Task: estimate the r2SCAN+U+rVV10 result for monoclinic CaCl₅MnTl (space group C2/c, #15).
Answer: mean spins with what they induce (Mn) 5 μB

Task: estimate the r2SCAN+rVV10 shifted to the HSE06 gap result for rhombohedral NaS₆Sn₂U (space group R3, #146).
Answer: computed onset above band gap 0.21 eV, onset of direct absorption at 10 per μm 1.18 eV, direct absorption at 589 nm 12 per μm and efficiency of an ideal solar cell 0.5 μm thick by direct absorption 25.0 %

Q: What does DFT-r2SCAN give for tetragonal AgAu₂Sc₂ (space group P4/mbm, #127)?
A: The interband ε2 (0.5 eV) is 87, the interband ε2 (0.75 eV) is 42, the interband ε2 (1 eV) is 23, the interband ε2 (1.25 eV) is 21, the interband ε2 (1.5 eV) is 18 and the interband ε2 (2 eV) is 11.

Task: estimate the r2SCAN+rVV10 result for monoclinic C₄H₄CdN₆S₄ (space group C2/c, #15).
Answer: distance to the next valence band 0.02 eV